Ca/Zr co-substituted wurtzite GaN with cation-site fractions of 8.33% Ca and 8.33% Zr, (0001) epitaxial film, -2% biaxial strain, alloy modeled by one Ga40Ca4Zr4N48 SQS
functional: DFT (PBEsol)
remark: not checked against measurements
κ⊥ (static, perpendicular to c, fixed strain): 10.79
static k value along c at fixed strain: 12.94

bare Mo(110) slab, trimethylgallium adsorbed on a full inhibitor layer of aniline (bound by aniline → C6H6N* + ½ H2; 2.6 per nm²), less one molecule per cell,, supercell area 1.54 nm², p_gas = 10 Pa
functional: transition-state theory on rev-vdW-DF2//r2SCAN+rVV10
remark: not checked against measurements; with estimated vibrations
log10 θeq of the intact molecule at 250 °C, neglecting reactions: 0.0

reaction Ti(N(CH3)2)2Cl* → Ti(N(CH3)2)Cl* + N(CH3)2* on Al-terminated Al3Ti(110)
functional: harmonic transition-state theory on rev-vdW-DF2
remark: this method missed its lab check on barriers; the program warned about an electronic state
log10 of the reverse reaction rate per site in s⁻¹ at unit coverages and 300 °C: 5.7

the aqueous cleavage of the Si-Ge bond of Si(SiH3)2(OH)-GeH3 (a cluster model of SiGe) by water, 3 further explicit waters, in pure water, direct path with no adduct
functional: r2SCAN-D4/SMD//B3LYP-D4
remark: this method missed its lab check; in ωB97M-V/SMD it lies below a neighboring minimum, so is no barrier from that side
Gibbs free energy ΔG of transition state 1 (where Si–O forms, Si–Ge breaks and H is transferred) relative to the reactants at infinite separation at 25 °C: 64.0 kJ/mol
Gibbs free energy of the second transition state (H transfer) relative to the separated reactants at 25 °C: 58.3 kJ/mol

unsupported w-GaN(11-20) film (P6_3mc, 10 cation layers), each surface carrying 1 added NH3 per 29 Å²
functional: r2SCAN+rVV10
remark: not checked against measurements
surface energy per unit area (mean of both faces, relative to the crystal and free NH3 at 0 K): 1.14 J m⁻²
excess energy over bulk wurtzite (space group P63mc) and isolated NH3 at 0 K: 203.1 meV per cation
E_ads per NH3 on the clean slab (negative if exothermic): -1.884 eV

the gas-phase dissociation Nb(OMe) → Nb + OCH3
functional: B2GP-PLYP-D3(BJ)//ωB97X-D3(BJ)
remark: not checked against measurements
bond cleavage energy at 0 K: 4.32 eV

5-atom rhenium nucleus on the clean α-Al2O3(0001) surface, unreacted adsorbed state
functional: r2SCAN+rVV10
remark: this method missed its lab check; the flat form isn't level
energy of the heaped or upright form less the flat-lying form: -0.27 eV

amorphous InGaZnO4, H atom (nearest O at 0.974 and 2.12 Å; its O has Zn at 2.06 Å (which has 4 O), Zn at 2.08 Å (5 O), In at 2.23 Å (7 O)) at an O vacancy holding two H (charge +1; as one H on metal and a hydroxyl; the missing O was bonded to 1 In and 2 Ga; nearest metals Ga at 2.0 Å, Ga at 2.2 Å, In at 2.3 Å, Zn at 2.9 Å and Zn at 3.0 Å)
functional: LAK on r2SCAN geometries
remark: a learned potential made the glass; it may ionize in a larger cell; this form is never the stable one in HSE06
integrated s spin density within the atom's PAW sphere: -0.003 electrons

adsorbed CO on Al/Sc-terminated Al3Sc(111)
functional: optB88-vdW//rev-vdW-DF2
remark: the same calculation in rev-vdW-DF2 missed its lab check; some starts fell apart, so it may be short-lived
E_ads (negative if bound): -1.17 eV
formation energy (gas-phase references: CH4, H2O, H2): 1.46 eV

the gas-phase dissociative ionization e⁻ + AlH2(OH) → AlH(OH)⁺ + H + 2 e⁻
functional: B2GP-PLYP-D3(BJ)//ωB97X-D3(BJ)
remark: not checked against measurements
thermodynamic threshold energy at 0 K: 10.54 eV

F-covered NiAl(110) at a coverage of 8.7 F atoms/nm², starting from the clean surface, A = 0.92 nm² per surface cell
functional: r2SCAN+rVV10
remark: a rebuilt layer, which a real surface needn't reach; from a provisional projection
bond-averaged F-Al ICOHP for added F atoms with Al coordination number 2: -4.58 eV
ICOBI_avg (F–Al) for added F with 2 F–Al bonds: 0.36

the reaction RuOF4(g) + 2 N2H4(g) → Ru(s) + NHNH(g) + N2(g) + H2O(g) + 4 HF(g)
functional: ωB97M-V with measured sublimation enthalpies
remark: this method missed its lab check
ΔrH(298 K): -6.17 eV

O2 on the (111) surface of rhodium precovered with 6.0 chlorine atoms per nm², lateral cell area: 1.01 nm²
functional: RPBE//rev-vdW-DF2
remark: the same calculation in rev-vdW-DF2 missed its lab check on clean surfaces; an adsorbed state may be short-lived
adsorption energy difference from the bare surface (positive if weaker): 0.44 eV

a free-standing (01-11) film of 6 cation layers cut from hexagonal (P-3m1) La2O3, indexed on a 3.9 × 3.9 × 6.1 Å cell, 2×1 cell, with 3 H2O taken up on each face per 55 Å² cell
functional: r2SCAN+rVV10
remark: not checked against measurements
average bond length in cation layer 1 from the surface (averaged over both surfaces): 2.479 Å
average bond length in cation layer 2 from the surface (averaged over both surfaces): 2.446 Å
average bond length in cation layer 3 from the surface (averaged over both surfaces): 2.450 Å

the gas-phase dissociative electron attachment e⁻ + RhCl2 → RhCl⁻ + Cl
functional: r2SCAN-D4//ωB97X-D3(BJ)
remark: not checked against measurements
thermodynamic threshold energy at 0 K: 1.83 eV

isolated In atom on unsupported graphene with a 21.8° tilt GB made up of five- and seven-membered rings
functional: RPBE on r2SCAN+rVV10 geometries
remark: the same calculation in r2SCAN+rVV10 missed its lab check
depth of the deepest binding site below the free-atom energy (positive if bound): 0.94 eV
energy of the transition state for crossing the sheet, with the free atom as zero: 7.69 eV
energy at the most stable site relative to an adatom on the pristine sheet: -0.57 eV
energy at the top of the pass-through path measured from the adatom state on the pristine monolayer: 8.05 eV